LDA on rescaled PBEsol geometries gives the (110) face of Ag (#225) (no reconstruction) (remark: not checked against measurements) a work function of 4.58 eV. Measurements on it find a work function of 4.52 eV (single crystal, (110) face, photoelectric).
r2SCAN+rVV10 on rescaled r2SCAN geometries gives bromine in an interstitial position (Br_i) in W (#229) (p(Br2) = 1 bar, compound formation neglected) (remark: not checked against measurements; the small cell strains the interstitial, raising its energy) a log10 of the bromine solubility (atoms per host atom) at 100 °C of -158.7, a log10 of the bromine solubility (atoms per host atom) at 400 °C of -89.8 and a log10 of the bromine solubility (atoms per host atom) at 800 °C of -57.8.
RPBE predicts that Ir self-diffusion along the coincidence interface of Ir(111) with Al-terminated α-Al2O3(0001) (3:1 surface unit cells, twist angle 30°, in-plane strain in Al2O3 of -1.1% and -1.1%) (remark: the same calculation in r2SCAN missed its lab check; an idealized interface; the cell's two interfaces act on each other across the thin layer) has a V_Ir formation energy of 0.84 eV and a self-interstitial formation energy E_f^SIA of Ir of 2.73 eV.
r2SCAN+rVV10 gives the reaction La* + F* + H2(g) → LaH* + HF(g) at a top La atom (originally bonded to 9 F) on (0001)-oriented LaF3 surface (periodic surface cell, 1.33 nm² in area) (remark: not checked against measurements) a reaction energy of the ligand's uptake of 2.30 eV.
DFT-PBEsol gives wurtzite Al0.75Sc0.25N with Hf on 6.25% of the cation sites and compensating vacancies on 2.08% of the cation sites (stress-free, one quasi-random Al32Sc12Hf3N48 cell, lowest unconstrained path found for polarization reversal in 48 formula units) (remark: not checked against measurements) a polarization reversal barrier of 46.3 meV per formula unit.
LAK predicts that A15 Mo3Si (#223) (remark: not checked against measurements) has a total Fermi surface area, summed over both spins of 32.1 Å⁻², a ⟨v_F⟩ of 6.81 ×10⁵ m/s and a g(E_F), electronic density of states per atom at the Fermi level of 0.436 states/(eV atom).
r2SCAN+rVV10 predicts that layered hexagonal phase of Al0.67Sc0.33N with a gadolinium cation fraction of 12.5%, constrained to stay flat (fully relaxed, single Al26Sc16Gd6N48 SQS) has an Al effective coordination number of 4.2, an average bond length of Al of 1.980 Å, a Sc effective coordination number of 4.8, an average bond length of Sc of 2.134 Å, a Gd effective coordination number of 4.9 and an average bond length of Gd of 2.274 Å.
binary-encounter-Bethe (BEB) theory on Hartree-Fock orbitals with an ωB97M-V threshold predicts that gaseous CuS (name: copper monosulfide) (remark: not checked against measurements; Hartree-Fock's electronic state may differ from DFT's) has a maximum total EI cross section of 7.14 Å² and an electron energy at which the ionization cross section peaks of 72 eV.